Calculated properties

[DFT-HSE06] delafossite CuInO2 [R-3m], (11-20) surface, 6.7 Å film: ionization energy = 5.4 eV
[DFT-PBEsol] PbSnSSe [R3m], (112̄0) face, 4.2 Å slab: ionization energy = 4.7 eV
[PBE+D3(BJ)] Hg₂SeTe [P3m1], (112̄0) face, 4.5 Å slab: ionization energy = 5.2 eV
[HSE06@PBE] wurtzite BeO, (112̄0) face, 10.8 Å slab: ionization energy = 8.7 eV